First-principles data

ordered Si0.5Ge0.25Sn0.25 in Pmma, orthorhombic, point defect As_Sn, doped with 12.5% arsenic | GGA-PBE (remark: doubtful) | DOS near E_F (about ±0.4 eV) 0.140 states/eV per atom
TiV2W3N6 in Imm2 | GGA-PBE | DOS near E_F (about ±0.4 eV) 0.374 states/eV per atom | mixing enthalpy with respect to Imm2 VWN2 and Imm2 TiWN2 -0.854 meV per atom